Simulation summary

Formula & Space group & System & Method & Result \\
\hline
Ca2MgAg4Al3 & P-4m2 & Ti substituting for Ca, 25% Ti & optB86b-vdW & density of states within about 0.4 eV of the Fermi level 0.498 states/eV per atom; spin polarisation near the Fermi level 0.35 %; net spin moment of the cell 0.319 μB; largest spin moment on one atom 0.238 μB \\
monoclinic In5N2PAs2 & Cm, monoclinic & neutral Cu interstitial, 30-atom cell & HSE06 hybrid DFT & density of states within about 0.4 eV of the Fermi level 0.072 states/eV per atom \\
monoclinic Co5Al6 & C2/m, monoclinic & Fe-for-Co substitution (14-fold site), 1 in 15 & HISS & density of states within about 0.4 eV of the Fermi level 0.222 states/eV per atom \\
hexagonal LaPtSb & P6_3mc, hexagonal & - & OFR2 & density of states within about 0.4 eV of the Fermi level 0.338 states/eV per atom \\